A surface Ru atom (bonded to 6 Al and 4 Ru, and to Pt of the adsorbate; level with the adsorbate-free surface's top heavy atom) beside intact adsorbed Pt(MeCp)Me3 on bare RuAl(110) (coverage 1.00 per nm²) was studied in r2SCAN on r2SCAN+rVV10 geometries (remark: partly dissociated, with a bond stretched by over 18%; at best metastable, as a reacted form is lower), where its Bader atomic charge q(Ru) in the electronic ground state equals -1.58 e and its QTAIM charge of Ru in the presence of the core hole, including the hole's charge equals -1.48 e.
Interstitial Si in diamond cubic Si (Fd-3m) (net spin 0 μB at charge +2 and 1 μB at charge +1) was studied in DD-r2SCAN (remark: one charge is never the lowest (negative U); such values missed their lab check), where its structural relaxation energy of the q = +2 state from the atomic positions of the q = +1 state equals 0.39 eV, its Huang–Rhys factor in charge state +2, starting from the geometry of charge state +1 equals 20, its effective phonon energy ħΩ in charge state +2, along the +2/+1 configuration coordinate equals 20 meV and its effective phonon energy ħΩ in charge state +1, along the +2/+1 configuration coordinate equals 19 meV.
Within LAK on r2SCAN geometries, a Zn atom (neighbours O at 1.96, 1.97, 2.04 and 2.05 Å; nearest metal In at 3.13 Å; 5.34 Å from the defect) at an O vacancy holding one H (charge 0; as H on metal; the missing O was bonded to 2 In and 1 Ga; nearest metals In at 1.7 Å, In at 2.1 Å, Ga at 2.9 Å, Zn at 3.0 Å and Ga at 3.1 Å) in low-density a-InGaZnO₄ (ρ = 5.53 g/cm³) (remark: not checked against measurements; a learned potential made the glass; it may ionize in a larger cell; the isotropic part lacks core polarization; this form is never the stable one in HSE06) is found to have an A_iso(⁶⁷Zn) of 14.6 MHz, a smallest-magnitude principal value of the ⁶⁷Zn hyperfine tensor of 13.6 MHz, a ⁶⁷Zn hyperfine tensor eigenvalue of second-largest magnitude of 14.0 MHz and a principal ⁶⁷Zn HFCC (largest in magnitude) of 16.2 MHz.
Be on In's site at the P core of the perfect 60° dislocation in cubic InP (F4̄3m, no. 216) (Burgers vector 1/2⟨110⟩, line along ⟨110⟩, glide plane (111), core structure: glide set, with a 5/7 ring and a single period, one defect per 16.7 Å of line) was studied in HSE06 on r2SCAN geometries (remark: the same calculation in r2SCAN missed its lab check in Si; includes the potential of a charged line, which depends on the cell), where its defect–dislocation binding energy (>0 attractive), Fermi level 63% up the band gap, core charge +1, bulk charge -1 equals 0.68 eV and its defect–dislocation interaction energy at defect charge q = -1, with attraction counted as positive equals 0.24 eV.
W(Si) in zinc-blende SiC (3C polytype, charge +1, spin 1/2, about D2d symmetry, nucleus: W with 4 C at 1.99 Å, part of the defect and with the most spin) was studied in hybrid DFT (HSE06) (remark: transition-metal guests' couplings missed their lab check; the orbital term is left out, and may be large; the isotropic part lacks core polarization; in a test radical the isotropic part was over 25% off the all-electron value), where its axial hyperfine parameter b for ¹⁸³W (with A∥ = a + 2b) equals -25.9 MHz.
a single Ru atom adsorbed on the Ir(111) surface at 1/4 ML Cl coverage was studied in DFT (PBEsol) (remark: the adatom is metastable, as it's lower once it enters or rearranges the surface; the added element's arrangement is assumed), where its adatom–Cl bond length (shortest) at the most stable site equals 2.25 Å, its elevation above the unadsorbed surface's outermost atom at the energetically lowest site equals -0.03 Å, its atoms-in-molecules (AIM) charge at the lowest-energy site equals 0.54 e and its abs(m_s) of the adatom from Hirshfeld partitioning, lowest-energy adsorption site equals 0.00 μB.
Within r2SCAN with HSE06 band edges, Ca on Al's site in Ga7AlAs8 (F-43m) (an ordered alloy) (remark: spin-orbit coupling matters here, and is left out; this method missed its lab check) is found to have a transition level ε(0/−1) measured from the VBM of 0.18 eV and a transition level ε(0/−1) measured down from the CBM of 1.31 eV.
the first intermediate of the wet-etch step in which aqueous H₃PO₄ breaks the Si-N bond of the silicon nitride cluster SiF₃-NHSiH₃ (6 further explicit waters, etchant at 1 mol/L, associative path; at this point: adduct) was studied in ωB97M-V/SMD//B3LYP-D4, where its Si-N Wiberg bond order (bond to the leaving group) equals 0.77, its intrinsic atomic orbital (IAO) charge on the Si center equals 1.96 e, its charge of the departing N atom in the intrinsic atomic orbital basis equals -1.18 e and its WBI(Si–O, new bond) equals 0.61.